## process e⁻ + V(OH)$_{3}$ → V(OH)$_{2}$ + OH⁻ (dissociative attachment, gas phase)
CCSD(T)//ωB97X-D3(BJ) results
remark: not checked against measurements
minimum energy thermochemically required for the reaction at 0 K: 2.21 eV

## a-InGaZnO$_{4}$ model prepared by cooling at 270 K/ps, O atom (bonded to 1 Ga and 3 Zn; 3.29 Å from the defect) at interstitial H (charge -1; as a hydroxyl; nearest metals Ga at 2.2 Å, Ga at 2.3 Å, Ga at 2.6 Å, Zn at 2.7 Å and Ga at 2.8 Å)
r2SCAN results
remark: such values missed their lab check; a learned potential made the glass; metals trap two of the electrons, and in HSE06 such forms are almost never as stable as charge +1; includes a lasting rearrangement of the glass
¹⁷O quadrupolar coupling constant C_Q: 2.61 MHz
EFG asymmetry parameter η: 0.45

## added Ru atom in borophosphosilicate glass, 3 B + 2 P per 14 Si, charge state +3, ground-state site in each structural model, averaged over models
r2SCAN results
remark: the glass is a bond-switching model
Bader charge of Ru: 1.60 e
total magnetization: 2 μB

## amorphous mixed oxide of indium, gallium and zinc in the atomic proportions 3:1:2, Zn atom (bonded to 4 O; 2.88 Å from the defect) at an O vacancy holding two H (charge +2; as one H on metal and a hydroxyl; the missing O was bonded to 2 In, 1 Ga and 1 Zn; nearest metals In at 2.0 Å, In at 2.2 Å, Ga at 2.2 Å, Zn at 2.9 Å and Ga at 3.4 Å)
r2SCAN results
remark: such values missed their lab check; a learned potential made the glass
nuclear quadrupole coupling constant C_Q of ⁶⁷Zn: -29.7 MHz
EFG asymmetry parameter η: 0.86

## aqueous [Sr(C2H3O2)(H2O)8]⁺, capped square antiprismatic, singlet, ligand bound by 1 carboxyl O; ligand, in any protonation state: acetate
ωB97M-V/SMD//B3LYP-D4 with no outer waters results
Sr–O(carboxyl) Wiberg bond index: 0.06
Sr–O$_{w}$ Wiberg bond index (min): 0.04
largest Wiberg index between strontium and any aqua ligand: 0.05

## Mo(110) with W in a quarter of its top layer
r2SCAN+rVV10 results
remark: the added element's arrangement is assumed
Mo d-band center relative to E$_{F}$, topmost layer: -0.21 eV
W d-band center relative to E$_{F}$, topmost layer: -0.05 eV

## neutral Cu atom interacting with a neutral Os atom in vacuum, lowest unrestricted SCF solution located
scalar-relativistic CCSD(T) results
remark: unlike r2SCAN's
number of spin-up minus spin-down electrons with the atoms 1.5 Å apart: 1

## a free-standing (100) film of 6 cation layers cut from polar orthorhombic (Pca21) Hf0.5Zr0.5O2, polar axis c, Hf and Zr in alternate planes, 1×2 cell, bare, doped with 1 Si for Hf per 51 Å² cell, dopants in the outermost cation layer at the face with the lower vacuum level before doping
PBEsol on r2SCAN+rVV10 geometries results
remark: not checked against measurements; the doped film is only metastable
Si dopant formation energy with α-cristobalite as the source and m-HfO$_{2}$ as the sink: -0.036 eV per Si
change in the vacuum-level step ΔE$_{vac}$ due to doping (high-E$_{vac}$ minus low-E$_{vac}$ surface, labeled before doping): 0.05 eV

## Y-doped InAs (F-43m, 6.25% of In sites substituted, 1.1×10²¹ cm⁻³), periodic dopant array, charge state q = 0, cell fixed to the undoped r2SCAN+rVV10 lattice, no SOC
r2SCAN results
remark: not checked against measurements
centre of the Y d level in the conduction band measured from the top of the valence band: 2.29 eV
energy above the valence band edge of the bottom of the conduction-band Y d level: 2.01 eV
upper edge of the Y d level in the conduction band relative to the VBM: 2.55 eV
occupancy of the Y d level in the conduction band: 0.0 %
projection of the conduction-band Y d level onto the Y atom: 35 %

## amorphous mixed oxide of indium, gallium and zinc in the atomic proportions 2:2:1, Zn atom (bonded to 4 O at 1.99 to 2.05 Å), pristine, quenched model 7
HSE06 on r2SCAN geometries results
remark: such values missed their lab check; a learned potential made the glass
nuclear quadrupole coupling constant C_Q of ⁶⁷Zn: 13.1 MHz

## zinc-blende SiGe (F-43m), interstitial C, an ordered alloy, charge -1, spin 1/2, about Cs symmetry, nucleus: Ge with 4 Si at 2.42 to 2.51 Å, 3.45 Å from the atom with the most spin
HSE06 results
remark: the isotropic part lacks core polarization
a$_{iso}$(⁷³Ge): -37.2 MHz
⁷³Ge dipolar hyperfine constant T (A∥ = a$_{iso}$ + 2T): 1.05 MHz

## low-quartz SiO$_{2}$ (0001) surface covered with geminal silanols at 9.7 OH groups per nm², etch step (*O)2SiF2 + H2(g) → (*O)SiHF2 + *OH (H2 breaking the Si-O back bond), supercell cross-section 1.44 nm²
RPBE//r2SCAN+rVV10 results
remark: r2SCAN+rVV10 missed its lab check on barriers; a higher saddle may lie on the way; a lower path may exist
activation energy from the adsorbed state: 2.55 eV
barrier height relative to the separated reactants: 2.57 eV
reverse barrier: 1.35 eV

## the gas-phase reaction SbH2(vinyl) → SbH + C2H4
transition-state theory on CCSD(T)//PBE0-D3(BJ) results
remark: not checked against measurements; the products need a change of spin
log10(k∞/s⁻¹) at 200 °C: -2.6
log10(k∞/s⁻¹) at 300 °C: 0.2
log10(k∞/s⁻¹) at 400 °C: 2.2

## amorphous mixed oxide of indium, gallium and zinc in the atomic proportions 4:2:3, In atom (neighbours O at 2.10, 2.13, 2.21, 2.21, 2.23 and 2.36 Å; nearest metal Zn at 2.98 Å), pristine, quenched model 4
HSE06 ΔSCF on r2SCAN geometries results
remark: not checked against measurements; a learned potential made the glass
In 3d BE shift vs. mean In BE of the defect-free film: -0.01 eV

## HfSi (Pnma, no. 62), Hf-rich by 0.2 at.%
RPBE + transition-state theory with r2SCAN vibrations results
remark: the same calculation in r2SCAN missed its lab check on diffusion in compounds; a lower path may exist
E$_{a}$ of the net-transport (non-tracer) diffusivity of Hf along a at 300 °C: 2.98 eV
log₁₀ of the a-axis Hf diffusivity for net mass transport (not the tracer diffusivity) in cm²/s at 100 °C: -46.6
log₁₀ of the a-axis Hf diffusivity for net mass transport (not the tracer diffusivity) in cm²/s at 300 °C: -32.1
log₁₀ of the a-axis Hf diffusivity for net mass transport (not the tracer diffusivity) in cm²/s at 400 °C: -28.2

## a 4-atom Ru cluster on monolayer 1T-HfS2, lowest flat-lying form
r2SCAN+rVV10 results
remark: the flat form isn't level
minimum Ru–Ru distance within the cluster: 2.40 angstrom
distance to the nearest surface S atom: 2.30 angstrom
overall charge state of the cluster from Bader charge analysis: 0.34 e
Σm_Hirshfeld over the cluster atoms (spin only): 3.3 μB
energy to detach the cluster from the support with its shape held frozen (positive if bound): 11.18 eV

## β-Si$_{3}$N$_{4}$(0001) with surface group densities of 6.0 nm⁻² for NH$_{2}$ and 6.0 nm⁻² for NH, etch step (*N)2(*NH)Si(OCH3) + HF(g) + H2O(g) → (*N)2(*NH)SiF + CH3OH(g) + H2O(g) (HF replacing OCH3, with H2O as the proton's relay), supercell cross-section 1.50 nm²
RPBE//r2SCAN+rVV10 results
remark: not checked against measurements
total binding energy of the two coadsorbed reactants relative to the free molecules and surface (negative if bound): -0.69 eV
ΔE$_{rxn}$ with reactants and products at infinite separation: -0.88 eV
reaction energy ΔE$_{r}$ (free reactants to adsorbed products, desorption excluded): -1.03 eV
product desorption energy (total for both gas molecules): 0.15 eV

## MgCl2(10-14), ligand transfer Cl* + Hacac → acac* + HCl, which hands acac to a top Mg atom (originally bonded to 5 Cl), 1.56 nm² cell
r2SCAN+rVV10 results
remark: the saddle may be that of another motion
zero-point energy correction to the activation barrier, relative to the adsorbed state: -0.12 eV
ZPE(TS) − ZPE(separated reactants): -0.11 eV

## neutral He atom interacting with a neutral Ca atom in vacuum, lowest unrestricted SCF solution located
scalar-relativistic r2SCAN results
⟨S^2⟩ at 1.2 Å separation: 0.00
⟨S^2⟩ at 1.3 Å separation: 0.00
⟨S^2⟩ at 1.4 Å separation: 0.00
⟨S^2⟩ at 1.5 Å separation: 0.00
⟨S^2⟩ at 1.6 Å separation: 0.00
⟨S^2⟩ at 1.8 Å separation: 0.00

## HfO$_{2}$:Gd,Ta (6.25 and 6.25 cat%, respectively) in the monoclinic P21/c phase, fully relaxed, single Hf$_{28}$Gd$_{2}$Ta$_{2}$O$_{64}$ SQS
LDA results
remark: not checked against measurements
pseudocubic short-axis length: 5.063 angstrom
intermediate-length cell edge in the pseudocubic setting: 5.159 angstrom
longest pseudocubic lattice parameter: 5.223 angstrom

## glassy Ga$_{2}$O$_{3}$, O atom (neighbours Ga at 1.83 Å (which has 4 O), Ga at 1.85 Å (4 O), Ga at 1.99 Å (4 O); 2.99 Å from the defect) at an O vacancy holding one H (charge 0; as H on metal; the missing O was bonded to 3 Ga; nearest metals Ga at 1.9 Å, Ga at 2.0 Å, Ga at 2.4 Å, Ga at 3.4 Å and Ga at 3.6 Å)
LAK on r2SCAN geometries results
remark: a learned potential made the glass; it may ionize in a larger cell; this form is never the stable one in HSE06
s contribution to the local spin moment in the PAW sphere: 0.019 electrons
p spin population ρ$_{p}$ inside the atom's PAW sphere: 0.034 electrons

## NiCl$_{2}$ (10$\bar{1}$4), reaction NiBr* + Cl* + HBr(g) → NiBr2* + HCl(g) at a top Ni atom (originally bonded to 5 Cl), 1.44 nm^2 surface supercell
RPBE//r2SCAN+rVV10 results
remark: not checked against measurements
energy change on ligand uptake: -0.09 eV

## a-TiO$_{2}$ with chemisorbed Ru(EtCp) (OH: 4.1 nm⁻², bound through O, formed from Ru(EtCp)2 + O-H* with EtCpH released), reaction Ru(EtCp)* + H2 → RuH* + EtCpH, 10 Pa gas pressure, 1.46 nm² cell
transition-state theory on r2SCAN+rVV10 results
remark: not checked against measurements; a lower path may exist; includes a rearrangement of the surface; one patch of a glass that a learned potential made; the adsorbed molecule has a nearly broken bond; the saddle may be that of another motion; with estimated vibrations
log10 of the frequency factor for reaction of the adsorbed molecule in s⁻¹ at 250 °C: 13.0
log10 of the surface reaction rate constant relative to the adsorbed state, k in s⁻¹, T = 250 °C: -25.1

## MoSi2-type Zr$_{2}$Pd, after r2SCAN structural relaxation
PBEsol results
ρ₀λ product along a (constant mean free path approximation): 12.3 ×10⁻¹⁶ Ω m²
ρλ along the c axis at constant λ: 13.5 ×10⁻¹⁶ Ω m²
constant-mean-free-path ρλ (harmonic mean over the three principal axes): 12.7 ×10⁻¹⁶ Ω m²